compound, symmetry, functional, remark, magnetic moment [Bohr magnetons per atom]
Al2Si (aluminum silicide), No. 143, DFT (r2SCAN), -, 0.0
La7B (lanthanum boride), No. 194, DFT (r2SCAN), the magnetic order is undecided, 0.1
Ir2AsO5, No. 12, r²SCAN+rVV10, -, 0.0
GeIr2O7, No. 15, r²SCAN+rVV10, -, 0.0